* Hf2V3Rh (space group R-3m, rhombohedral): r2SCAN-L mean density of states in a window of roughly ±0.4 eV centred on E_F 0.876 states/eV per atom
* Co5Pt3Pd2 (space group P4/mmm), Fe substituting for Co (next to 4 Co and 8 Pt), 4% Fe: GGA-PBEsol mean density of states in a window of roughly ±0.4 eV centred on E_F 1.191 states/eV per atom, spin polarisation in the vicinity of the Fermi level -60.58 %, total spin moment m_s of the cell 56.69 Bohr magnetons, largest local magnetic moment (spin contribution) 2.952 Bohr magnetons
* Zr3TiTa6Si8 (space group P1, triclinic): r²SCAN mean density of states in a window of roughly ±0.4 eV centred on E_F 0.347 states/eV per atom, ΔH_mix relative to Ti2Ta3Si4 (P21/c) and Zr2Ta3Si4 (P21/c) 2.747 meV per atom
* La2YRh4Sb3 (space group P-4m2, tetragonal), neutral rhodium-on-antimony antisite (5-fold site), 30 atoms/cell: GGA-PBEsol mean density of states in a window of roughly ±0.4 eV centred on E_F 0.686 states/eV per atom
* Mo4Co3 (space group P6/mmm): HSE mean density of states in a window of roughly ±0.4 eV centred on E_F 0.638 states/eV per atom, modulus of rigidity (Hill average) 82.32 GPa, Hill Young's modulus E_H 225.9 GPa, C11 392.2 GPa, C12 335.9 GPa, C13 143.7 GPa
* Ag4Zn (space group C2/m, monoclinic), lithium-on-silver substitution (next to 8 Ag and 4 Zn), 1 in every 28 substituted: GGA-PBEsol mean density of states in a window of roughly ±0.4 eV centred on E_F 0.265 states/eV per atom
* Zr6BiSb (space group Pm-3): rVV10 mean density of states in a window of roughly ±0.4 eV centred on E_F 1.341 states/eV per atom
* Sc4Ru2NiGa (space group R-3m, rhombohedral), titanium-on-scandium substitution (next to 3 Ga, 1 Ni, 4 Ru and 6 Sc), 1 in every 16 substituted: HSE mean density of states in a window of roughly ±0.4 eV centred on E_F 0.360 states/eV per atom
* Ti3Ta4NbC4 (space group P3m1, trigonal): SCAN+rVV10 mean density of states in a window of roughly ±0.4 eV centred on E_F 0.612 states/eV per atom
* YZrCu4Si4 (space group P4/mmm, tetragonal), iron-on-copper substitution, Fe doping level: 12.5%: r²SCAN mean density of states in a window of roughly ±0.4 eV centred on E_F 0.256 states/eV per atom, spin polarisation in the vicinity of the Fermi level -8.34 %, largest local magnetic moment (spin contribution) 1.822 Bohr magnetons
* NiAg2Cu2Al5 (space group Cm, monoclinic): optB86b-vdW mean density of states in a window of roughly ±0.4 eV centred on E_F 0.247 states/eV per atom
* CaYPd6 (space group P-6m2, hexagonal), neutral palladium vacancy (site 1 of 2), 24 atoms/cell: HSE mean density of states in a window of roughly ±0.4 eV centred on E_F 0.275 states/eV per atom
* FeNi4Zn3 (space group P4/mmm), Pt substituting for Ni (next to 4 Ni and 8 Zn), 25% Pt: WC mean density of states in a window of roughly ±0.4 eV centred on E_F 0.537 states/eV per atom, spin polarisation in the vicinity of the Fermi level -39.43 %, total spin moment m_s of the cell 3.694 Bohr magnetons, largest local magnetic moment (spin contribution) 2.942 Bohr magnetons
* HfPdCuGa (space group F-43m): OFR2 mean density of states in a window of roughly ±0.4 eV centred on E_F 0.373 states/eV per atom
* La3RhAl3Sn2 (space group P31m, trigonal), antimony-on-tin substitution, 1 in every 6 substituted: SOGGA mean density of states in a window of roughly ±0.4 eV centred on E_F 0.498 states/eV per atom
* La2Ir4Sn3Ge (space group P-4m2), neutral Ge-on-Sn antisite (4-fold site), 30-atom cell: r2SCAN+SOC mean density of states in a window of roughly ±0.4 eV centred on E_F 0.523 states/eV per atom
* MnCo2Sn (space group Fm-3m): DFT-LDA mean density of states in a window of roughly ±0.4 eV centred on E_F 0.536 states/eV per atom, spin polarisation in the vicinity of the Fermi level 32.68 %, largest local magnetic moment (spin contribution) 3.035 Bohr magnetons [lab value: ordered moment = 4 μB (L2_1, for Mn)]
* Sr2NbO4 (space group I4/mmm, tetragonal), neutral oxygen vacancy (next to 1 Nb), 35 atoms/cell: HSE mean density of states in a window of roughly ±0.4 eV centred on E_F 0.229 states/eV per atom
* HfAlC2 (space group P4/mmm, tetragonal), neutral hafnium vacancy, 32 atoms/cell: HISS mean density of states in a window of roughly ±0.4 eV centred on E_F 0.447 states/eV per atom
* Ni3Sb (space group Pm-3m, cubic): revTPSS mean density of states in a window of roughly ±0.4 eV centred on E_F 0.780 states/eV per atom
* Nb2Mo2CN3 (space group P3m1), V substituting for Nb (site 2 of 2), 25% V: LAK mean density of states in a window of roughly ±0.4 eV centred on E_F 0.439 states/eV per atom
* TaWS3Se (space group Cm), Sb substituting for Ta, 25% Sb: HISS mean density of states in a window of roughly ±0.4 eV centred on E_F 0.121 states/eV per atom
* Mg5ZnGa2 (space group P6_3/mmc, hexagonal), copper-on-zinc substitution, 1 in every 6 substituted: HISS mean density of states in a window of roughly ±0.4 eV centred on E_F 0.227 states/eV per atom
* Si3CGe2 (space group Cm, monoclinic), neutral native germanium interstitial, 36 atoms/cell: BEEF-vdW mean density of states in a window of roughly ±0.4 eV centred on E_F 0.083 states/eV per atom